formula & system & functional & interlayer binding energy of the bilayer [J m⁻²] \\
\hline
WS2 (tungsten disulfide) & two-dimensional structure, two layers, parallel, S over W & SevenNet-l3i5+D3(BJ) (machine-learned potential) & 0.552 \\